{"compound": "GaAlPBi", "space_group": "Pmm2", "method": "LDA", "formation energy [eV per atom]": -0.1}
{"compound": "Al4TeSeS2", "space_group": "P3m1", "method": "PBE+D3(BJ)", "remark": "doubtful: the gap is so narrow that the bands may be inverted", "mean electron effective mass [electron masses]": 0.48}
{"compound": "GaAl₂", "space_group": "P-3m1", "method": "PBEsol", "density of states within about 0.2 eV of the Fermi level [states/eV per atom]": 0.386}
{"compound": "ZnSiN₂", "space_group": "P-6m2", "method": "r2SCAN+rVV10", "formation energy [eV per atom]": 0.3}
{"compound": "rhombohedral CsGeBr₃", "method": "GW (G0W0@PBE)", "computed smallest direct gap [eV]": 1.049}
{"compound": "NaIn₂", "space_group": "I4/mmm", "method": "PW91", "density of states within about 0.2 eV of the Fermi level [states/eV per atom]": 0.329, "mean Fermi velocity [10⁵ m/s]": 9.151}
{"compound": "ScPb₂TaO₆", "space_group": "Pmm2", "system": "uniaxial [001] strain of +1%", "method": "LDA", "computed band gap [eV]": 2.4}
{"compound": "ordered NiGe₀.₂₅Si₀.₇₅", "space_group": "Pm", "system": "uniaxial [001] strain of +0.75%", "method": "LDA", "density of states within about 0.2 eV of the Fermi level [states/eV per atom]": 0.274, "energy relative to the unstrained cell [meV/atom]": 0.355, "uniaxial stress, positive in tension [GPa]": 1.170}
{"compound": "BiSb₃Se₆", "space_group": "R3m", "method": "PET-OMat-S+D3(BJ) (machine-learned potential)", "remark": "without LO-TO splitting", "highest zone-center phonon frequency [cm⁻¹]": 210}
{"compound": "Sc₂AlGaSiO₈", "space_group": "Cm", "system": "biaxially strained by +1% in the (010) plane", "method": "PBEsol", "mean electron effective mass [electron masses]": 0.92}
{"compound": "Sb₂SeTe₂", "system": "two-dimensional crystal, in-plane ε_xx = ε_yy = +0.5%", "method": "PET-MAD-S 1.6+D3(BJ) (machine-learned potential)", "remark": "without LO-TO splitting", "highest zone-center phonon frequency [cm⁻¹]": 191}
{"compound": "LaHg2", "space_group": "P6/mmm", "method": "revPBE", "density of states within about 0.2 eV of the Fermi level [states/eV per atom]": 0.763, "mean Fermi velocity [10⁵ m/s]": 5.074}